r2SCAN-D4/SMD//B3LYP-D4 gives the aqueous Sn(OH)$_{3}$-OSn(OH)$_{3}$ + HF reaction (Sn–O cleavage, SnO$_{2}$ cluster model) (6 additional explicit water molecules, 1 M etchant, alternative to the lowest pathway found, incoming group binds to the metal first) (remark: this method missed its lab check; the metal has fewer neighbors than in many solids, so may react far more easily than its film; the metal may hold too few waters; ωB97M-V's barriers on metals are below measured ones; forms with a further bridge, which can be much lower, were left out) a ΔG‡ at 25 °C (maximum rise in G from the reactants or any prior minimum) of 58.7 kJ mol⁻¹.
HISS predicts that Cl on C's site in C [Fd-3m] (net spin 2 μB at charge +1 and 3 μB at charge 0) (remark: the spin is unsure; such values missed their lab check) has a Franck–Condon relaxation energy in charge state +1 after a vertical transition from charge state 0 of 0.81 eV, a Huang–Rhys factor S for relaxation in charge state +1 from the geometry of charge state 0 of 13, an energy of the effective phonon mode at charge +1, 1D configuration coordinate for the +1/0 transition of 64 meV, a Franck–Condon relaxation energy in charge state 0 after a vertical transition from charge state +1 of 0.89 eV, a Huang–Rhys factor S for relaxation in charge state 0 from the geometry of charge state +1 of 13 and an energy of the effective phonon mode at charge 0, 1D configuration coordinate for the +1/0 transition of 67 meV.
ωB97M-V/SMD//B3LYP-D4 gives the intermediate in the aqueous cleavage of the In-N bond of InF2(H2O)-NHIn(OH)2(H2O) (a cluster model of InN) by H2O2 (keeping its O-O bond) (3 further explicit waters, etchant at 1 mol/L, a path on which the metal first binds the new group; at this point: with the bond whole and a new group other than water on the metal) an In-N Wiberg bond order (bond to the leaving group) of 0.43, a q$_{IAO}$(central In) of 1.58 e and a q$_{IAO}$(leaving N) of -1.01 e.
HSE06 on r2SCAN geometries gives an O atom (bonded to 2 Ga and 1 Zn; 3.49 Å from the defect) at interstitial H (charge -1; as H on metal; nearest metals Zn at 1.5 Å, Zn at 2.0 Å, Zn at 2.7 Å, Zn at 2.8 Å and Zn at 3.0 Å) in amorphous Ga-Zn oxide (Ga:Zn = 1:5) (remark: such values missed their lab check; a learned potential made the glass; usually not the lowest form at this charge) a ¹⁷O quadrupolar coupling constant C_Q of 5.15 MHz.
r2SCAN molecular dynamics gives one impact of a neutral 50 eV Ar atom on bare Si$_{0.5}$Ge$_{0.5}$(100)-p(2×2) with asymmetric dimers (incident at 30° from the normal, on a line that passes 1.60 Å from Ge 1.5 Å below the top and 0.75 Å from Ge 2.9 Å below the top, slab at 0 K, depths below the host's highest atom, negative above it) (remark: one trajectory, not a mean) a depth z of the projectile 0.8 fs into the simulation of -2.12 Å, a depth z of the projectile 5 fs into the simulation of -1.56 Å, a depth z of the projectile 9.2 fs into the simulation of -0.99 Å, a depth z of the projectile 13.4 fs into the simulation of -0.43 Å, a depth z of the projectile 17.7 fs into the simulation of 0.13 Å and a depth z of the projectile 22 fs into the simulation of 0.68 Å.
r2SCAN+rVV10//rev-vdW-DF2 gives Si$_{2}$H$_{6}$* → SiH$_{3}$SiH$_{2}$* + H* on Ni/Si-terminated NiSi(111) with 1.7 preadsorbed CH$_{2}$CHCH$_{2}$ per nm² (simulation cell of 1.16 nm² in the surface plane) (remark: the same calculation in rev-vdW-DF2 missed its lab check on clean surfaces' barriers; the top lies below the separated reactants or products) a reverse activation energy relative to the separately adsorbed products of 1.44 eV and an E$_{TS}$ − E(gas-phase reactant) of -0.53 eV.
DFT-r2SCAN predicts that vacancy-mediated La diffusion in RhSi (rhodium silicide) [Pnma] (Si-site species + V_Si pair, cell setting with b < a < c) has a lanthanum Bader net charge in the minimum-energy state of 1.44 e, a m_La, lowest-energy state of 0 μ_B, a defect relaxation volume in the ground state of 10.0 Å3, a nearest lanthanum-rhodium separation in the lowest-energy state of 2.63 Å and a nearest lanthanum-silicon separation in the lowest-energy state of 3.14 Å.
DFT-HSE06 predicts that a complex of a Hf-on-Al substitution and a Hf-on-Al substitution in alpha-alumina [R-3c] (charge +1, spin 1/2, about D3 symmetry, nucleus: O with 2 Al at 1.87 Å and 2 Hf at 2.15 Å, 2.15 Å from the atom with the most spin, mean of 3 alike) has a principal component of A(¹⁷O) with the smallest absolute value of -4.79 MHz, a principal component of A(¹⁷O) with the second-largest magnitude of -5.25 MHz, a largest-magnitude principal value of the ¹⁷O hyperfine tensor of -21.0 MHz and a core-polarisation term of the isotropic ¹⁷O HFCC of 3.00 MHz.
optB86b-vdW on r2SCAN geometries predicts that Ni on Al's site in Mo3Al [Pm-3n] (rich limits set by the pure elements or spontaneous vacancies, ignoring other compounds) (remark: not checked against measurements) has a heat of solution of bulk nickel at the Mo-rich limit of 0.16 eV and a heat of solution of bulk nickel at the Al-rich limit of 1.07 eV.
HSE06 + transition-state theory with a kT/h prefactor predicts that an As3≡Ga• dangling bond near the HfO$_{2}$/GaAs(110) interface (1.0 Å into the GaAs from interface 2, the lower (110) face of GaAs against HfO2, total charge 0, reaction: Ga• + H2O → Ga-OH + H) (remark: one path at one site in one model; the dangling bond's spin starts on another atom; the released atom ends up bonded, not free; not checked against measurements) has a log10(k$_{rev}$/s⁻¹) with zero-point energy correction at 125 °C of 2.3 and a log10(k$_{rev}$/s⁻¹) with zero-point energy correction at 400 °C of 6.9.
RPBE on rescaled r2SCAN geometries predicts that a freestanding 0.69-nm-thick (100)-oriented thin film of NbAs (niobium arsenide) [I4$_{1}$md] (4 atomic layers thick, top surface covered by an ordered nitrogen overlayer at 2.4 atoms nm⁻²) (remark: functionals differ widely on its moments) has a density of states at the Fermi energy per conductor atom of 0.710 states/(eV atom).
ωB97M-V//r2SCAN+rVV10 gives the reaction Hf(NMe2)3* + F* + HNMe2(g) → Hf(NMe2)4* + HF(g) at a top Hf atom (originally bonded to 6 F) on amorphous-phase HfF$_{4}$ (lateral cell area of 1.39 nm²) (remark: not checked against measurements; a state may be metastable; one site of one small amorphous model) a ΔE$_{rxn}$ for the ligand-uptake step of 2.19 eV.